CaSnTeO6 (#149), +3% strain applied along the [1-100] axis; r2SCAN; orientationally averaged effective hole mass (harmonic average) 3.475 m₀; strain energy 6.650 meV per atom; σ_uniaxial (tensile > 0) 5.462 GPa
ordered KTa0.5Nb0.5O3 (#8), +2% strain applied along the [001] axis; optB88-vdW; orientationally averaged effective hole mass (harmonic average) 1.631 m₀
greenockite (CdS), uniaxial [1-100] strain of +1%, laterally clamped; r2SCAN; orientationally averaged effective hole mass (harmonic average) 0.455 m₀; strain energy 0.422 meV per atom; σ_uniaxial (tensile > 0) 0.848 GPa [experimental value: unstrained CdS (P63mc): hole mass = 0.8 m_e (density-of-states)]
Pb4CdSe2Te3 (#160); WC; orientationally averaged effective hole mass (harmonic average) 0.251 m₀